At the r2SCAN+rVV10 level, a surface O atom (bonded to 3 Hf, and to Hf of the adsorbate; 1.1 Å below the adsorbate-free surface's top heavy atom) beside the adsorbed product of the step O-HfBr3* + H2O → O-HfBr2(OH)* + HBr (earlier: HfBr4 binds at O-H and loses Br as HBr) on OH-terminated m-HfO$_{2}$($\bar{1}$11) (terminal OH: 2.3 nm⁻², bridging OH: 2.3 nm⁻²) (at a coverage of 0.76/nm²) (remark: the product may have lower forms) shows a smallest bond length d(O–Hf) of 2.12 Å, a longest O–Hf bond of 2.41 Å and a substrate–adsorbate bond distance d(O–Hf) of 2.16 Å.